DFT results

| crystal | space group | case | method | result |
|---|---|---|---|---|
| W3MoCu2Co10 | P4/mmm | 5 GPa | r2SCAN | electronic density of states near the Fermi level (within about 0.4 eV) 0.691 states/eV per atom; spin polarization around the Fermi energy -21.53 % |
| MnFe2In | P4/mmm | - | LDA | electronic density of states near the Fermi level (within about 0.2 eV) 1.039 states/eV per atom; average band velocity magnitude at EF 2.551 10⁵ m/s; spin polarization around the Fermi energy 15.50 %; VRH shear modulus G 66.03 GPa; Young's modulus E in the Hill approximation 174.5 GPa; C11 204.7 GPa |
| C9H5N | P-1 | at 2 GPa | HSE06+D3(BJ) | calculated minimum direct band gap 3.882 eV |
| MgAg2SiTe4 | I-42m | uniaxially strained by -1% along [110] | PBEsol | V/N 30.4 Å³/atom |